First-principles data

Task: estimate the PET-OMAD-S (machine-learned potential) result for InBP2 (Pmc21).
Answer: ΔE$_f$ -0.06 eV atom⁻¹

Task: estimate the vdW-DF-cx result for ScZn3 (P63/mmc) (remark: doubtful: it includes the strain energy of another functional's geometry).
Answer: ΔE$_f$ -0.33 eV atom⁻¹

Task: estimate the PBEsol result for Al$_4$ScSb$_3$P$_2$ (P1).
Answer: ΔE$_f$ -0.30 eV atom⁻¹

Q: What does r²SCAN give for PtSiS (Pca21)?
A: The ΔE$_f$ is -0.84 eV atom⁻¹.

Task: estimate the HSE06 result for AlRu$_4$Nb$_3$ (Cmmm) (remark: doubtful: it includes the strain energy of another functional's geometry).
Answer: ΔE$_f$ -0.59 eV atom⁻¹

Task: estimate the r²SCAN result for HgBa$_2$ (I4/mmm).
Answer: ΔE$_f$ -0.44 eV atom⁻¹

Task: estimate the r²SCAN result for Na2SrBr4 (C2/m).
Answer: ΔE$_f$ -2.13 eV atom⁻¹

Q: What does PET-OMAD-S (machine-learned potential) give for Ga$_2$Mo$_2$C (P6$_3$/mmc)?
A: The ΔE$_f$ is -0.19 eV atom⁻¹.

Q: What does r²SCAN give for GaNiSb (R$\bar{3}$m)?
A: The ΔE$_f$ is -0.19 eV atom⁻¹.

Task: estimate the PBEsol result for Pb4CdTe5 (Immm).
Answer: ΔE$_f$ -0.34 eV atom⁻¹

Q: What does r²SCAN+D3(BJ) give for HgMg4STe4 (R3m)?
A: The ΔE$_f$ is -0.95 eV atom⁻¹.

Task: estimate the WC result for PbTi$_2$Zr$_2$As (I4mm) (remark: doubtful: it includes the strain energy of another functional's geometry).
Answer: ΔE$_f$ -0.62 eV atom⁻¹

Task: estimate the PBEsol result for Hg$_3$MnSe$_4$ (P$\bar{4}$2m).
Answer: ΔE$_f$ -0.22 eV atom⁻¹

Q: What does MS1 give for ordered InP$_{0.6}$As$_{0.2}$Sb$_{0.2}$ (R3m) (remark: doubtful: it includes the strain energy of another functional's geometry)?
A: The ΔE$_f$ is -0.19 eV atom⁻¹.

Q: What does r²SCAN give for ZnCd$_6$Se$_7$ (R3m)?
A: The ΔE$_f$ is -0.76 eV atom⁻¹.

Task: estimate the HSE06 result for GaV$_5$ (Cmmm).
Answer: ΔE$_f$ -0.20 eV atom⁻¹

Q: What does MACE-MPA-0 (machine-learned potential) give for YLi$_2$NaP$_2$ (P$\bar{3}$m1)?
A: The ΔE$_f$ is -0.92 eV atom⁻¹.

Q: What does PBEsol give for Ru$_3$Nb$_2$Sc (P4/mmm)?
A: The ΔE$_f$ is -0.40 eV atom⁻¹.

Q: What does r²SCAN give for Mg$_6$CdS$_7$ (R3m)?
A: The ΔE$_f$ is -1.54 eV atom⁻¹.

Q: What does PET-OMAD-S (machine-learned potential) give for PbGe (Imm2)?
A: The ΔE$_f$ is 0.23 eV atom⁻¹.

Task: estimate the PET-MAD-S 1.6 (machine-learned potential) result for K2Ba2BiSb (P-4m2).
Answer: ΔE$_f$ -0.96 eV atom⁻¹

Task: estimate the MACE-MPA-0 (machine-learned potential) result for Pb$_3$SnGe$_4$Si$_4$ (P1).
Answer: ΔE$_f$ 0.20 eV atom⁻¹

Q: What does HSE06 give for CuZn2WAs4 (I-42m)?
A: The ΔE$_f$ is 0.18 eV atom⁻¹.

Task: estimate the TM result for RhTa$_2$Zr$_2$ (I4/mmm) (remark: doubtful: it includes the strain energy of another functional's geometry).
Answer: ΔE$_f$ -0.30 eV atom⁻¹